With HSE06 on r²SCAN geometries, we obtain for an In atom (bonded to 6 O; 3.71 Å from the defect) at interstitial H (charge -1; as H on metal; nearest metals In at 1.9 Å, In at 1.9 Å, Ga at 2.3 Å, In at 3.2 Å and Ga at 3.3 Å) in a-InGaO (In:Ga = 2:1) (remark: such values missed their lab check, which had only other elements; a learned potential made the glass; usually not the lowest form at this charge) a quadrupole coupling C_Q of ¹¹⁵In of -77 MHz.
Calculations on an In atom (bonded to 4 O; 3.89 Å from the defect) at interstitial H (charge -1; as a hydroxyl; nearest metals Zn at 2.4 Å, In at 2.6 Å, Ga at 2.6 Å, In at 2.7 Å and In at 2.9 Å) in amorphous In-Ga-Zn oxide (In:Ga:Zn = 3:1:1) with LAK on r²SCAN geometries (remark: such values missed their lab check, which had only other elements; a learned potential made the glass; metals trap two of the electrons, and in HSE06 such forms are almost never as stable as charge +1; includes a lasting rearrangement of the glass) yield a quadrupole coupling C_Q of ¹¹⁵In of 216 MHz.
Calculations on an In atom (bonded to 5 O; 1.96 Å from the defect) at an O vacancy (charge +2; the missing O was bonded to 4 In; nearest metals In at 2.0 Å, In at 2.3 Å, In at 2.3 Å, In at 2.4 Å and Ga at 3.8 Å) in amorphous In-Ga-Zn oxide (In:Ga:Zn = 2:3:1) with LAK on r²SCAN geometries (remark: such values missed their lab check, which had only other elements; a learned potential made the glass; includes a lasting rearrangement of the glass; the sign means little, as η is near 1) yield a quadrupole coupling C_Q of ¹¹⁵In of -144 MHz.
With LAK on r²SCAN geometries, we obtain for an In atom (bonded to 5 O; 2.80 Å from the defect) at two interstitial H from a split H2 (charge 0; as one H on metal and a hydroxyl; the metals nearest to either H are Zn at 1.7 Å, In at 2.1 Å, In at 2.6 Å, In at 2.8 Å and In at 2.9 Å) in a-InZnO (In:Zn = 2:1) (remark: such values missed their lab check, which had only other elements; a learned potential made the glass) a quadrupole coupling C_Q of ¹¹⁵In of 161 MHz.
Calculations on an In atom (bonded to 5 O; to 6 O without the defect; 2.68 Å from the defect) at an O vacancy (charge +2; the missing O was bonded to 4 In; nearest metals In at 1.7 Å, In at 2.5 Å, In at 2.7 Å, In at 2.7 Å and Zn at 3.5 Å) in a-InZnO (In:Zn = 1:1) with r²SCAN (remark: such values missed their lab check, which had only other elements; a learned potential made the glass; the structure isn't a minimum in HSE06) yield a quadrupole coupling C_Q of ¹¹⁵In of 100 MHz and a field-gradient asymmetry η of 0.60.
With r²SCAN, we obtain for an In atom (bonded to 6 O; 3.94 Å from the defect) at interstitial H (charge +1; as a hydroxyl; nearest metals In at 2.6 Å, In at 2.7 Å, In at 2.7 Å, In at 2.8 Å and In at 2.8 Å) in amorphous In-Zn oxide (In:Zn = 5:1) (remark: such values missed their lab check, which had only other elements; a learned potential made the glass) a quadrupole coupling C_Q of ¹¹⁵In of -240 MHz and a field-gradient asymmetry η of 0.63.
Calculations on an In atom (bonded to 5 O and 2 H; to 6 O without the defect; 2.02 Å from the defect) at an O vacancy holding two H (charge 0; as two H on metals; the missing O was bonded to 4 In; nearest metals In at 2.0 Å, In at 2.2 Å, In at 2.3 Å, In at 2.4 Å and In at 3.3 Å) in amorphous In2O3 with HSE06 on r²SCAN geometries (remark: such values missed their lab check, which had only other elements; a learned potential made the glass) yield a quadrupole coupling C_Q of ¹¹⁵In of -101 MHz.
With HSE06 on r²SCAN geometries, we obtain for an In atom (bonded to 5 O; to 6 O without the defect; 2.36 Å from the defect) at an O vacancy (charge +2; the missing O was bonded to 2 In and 2 Zn; nearest metals In at 2.4 Å, In at 2.4 Å, Zn at 2.5 Å, Zn at 2.5 Å and Zn at 2.8 Å) in a-InZnO (In:Zn = 1:2) (remark: such values missed their lab check, which had only other elements; a learned potential made the glass; includes a lasting rearrangement of the glass) a quadrupole coupling C_Q of ¹¹⁵In of -237 MHz.
Calculations on an In atom (bonded to 5 O; to 6 O without the defect; 3.79 Å from the defect) at interstitial H (charge +1; as a hydroxyl; nearest metals Zn at 2.3 Å, Zn at 2.5 Å, In at 2.6 Å, In at 2.9 Å and Zn at 2.9 Å) in a-InZnO (In:Zn = 1:3) with r²SCAN (remark: such values missed their lab check, which had only other elements; a learned potential made the glass; includes a lasting rearrangement of the glass) yield a quadrupole coupling C_Q of ¹¹⁵In of 275 MHz and a field-gradient asymmetry η of 0.69.
With LAK on r²SCAN geometries, we obtain for an In atom (bonded to 6 O; 2.60 Å from the defect) at interstitial H (charge +1; as a hydroxyl; nearest metals Zn at 2.4 Å, Zn at 2.5 Å, Zn at 2.5 Å, In at 2.6 Å and In at 2.7 Å) in amorphous In-Ga-Zn oxide (In:Ga:Zn = 5:1:3) (remark: such values missed their lab check, which had only other elements; a learned potential made the glass; the structure isn't a minimum in HSE06; includes a lasting rearrangement of the glass) a quadrupole coupling C_Q of ¹¹⁵In of -174 MHz.
With r²SCAN, we obtain for an In atom (bonded to 5 O; 3.19 Å from the defect) at an O vacancy holding one H (charge +1; as H on metal; the missing O was bonded to 2 In and 1 Ga; nearest metals In at 1.8 Å, In at 2.2 Å, Ga at 2.8 Å, In at 3.2 Å and In at 3.6 Å) in a-In–Ga–Zn–O with cation ratio In:Ga:Zn = 10:1:1 (remark: such values missed their lab check, which had only other elements; a learned potential made the glass) a quadrupole coupling C_Q of ¹¹⁵In of -294 MHz and a field-gradient asymmetry η of 0.22.
Calculations on an In atom (bonded to 5 O at 2.07 to 2.28 Å) in amorphous In-Ga-Zn oxide (In:Ga:Zn = 3:2:1) (defect-free, quenched sample 6) with LAK on r²SCAN geometries (remark: such values missed their lab check, which had only other elements; a learned potential made the glass) yield a quadrupole coupling C_Q of ¹¹⁵In of -211 MHz.
Calculations on an In atom (bonded to 6 O at 2.10 to 2.27 Å) in a-InGaO (In:Ga = 3:1) (defect-free, melt-quenched sample 7) with LAK on r²SCAN geometries (remark: such values missed their lab check, which had only other elements; a learned potential made the glass; the sign means little, as η is near 1) yield a quadrupole coupling C_Q of ¹¹⁵In of -166 MHz.
With r²SCAN, we obtain for an In atom (bonded to 6 O; to 7 O without the defect; 2.58 Å from the defect) at an O vacancy holding one H (charge +1; as H on metal; the missing O was bonded to 3 In and 1 Zn; nearest metals In at 2.2 Å, In at 2.3 Å, Zn at 2.5 Å, In at 2.6 Å and Ga at 3.3 Å) in a-In–Ga–Zn–O with cation ratio In:Ga:Zn = 4:1:1 (remark: such values missed their lab check, which had only other elements; a learned potential made the glass; the sign means little, as η is near 1) a quadrupole coupling C_Q of ¹¹⁵In of -211 MHz and a field-gradient asymmetry η of 0.93.
With LAK on r²SCAN geometries, we obtain for an In atom (with a share of the trapped electrons; neighbours O at 2.06, 2.15 and 2.15 Å; nearest metal Ga at 2.57 Å; 1.32 Å from the defect) at an O vacancy (charge 0; the missing O was bonded to 1 In and 2 Ga; nearest metals In at 1.3 Å, Ga at 1.6 Å, In at 3.5 Å, Ga at 3.5 Å and Ga at 3.5 Å) in amorphous In-Ga oxide (In:Ga = 1:1) (remark: such values missed their lab check, which had only other elements; a learned potential made the glass; includes a lasting rearrangement of the glass) a quadrupole coupling C_Q of ¹¹⁵In of -323 MHz and a field-gradient asymmetry η of 0.77.
Calculations on an In atom (bonded to 6 O at 2.15 to 2.36 Å) in a-In–Ga–Zn–O with cation ratio In:Ga:Zn = 2:1:3 (defect-free, melt-quenched sample 4) with r²SCAN with semicore states (remark: such values missed their lab check, which had only other elements; a learned potential made the glass) yield a quadrupole coupling C_Q of ¹¹⁵In of 213 MHz.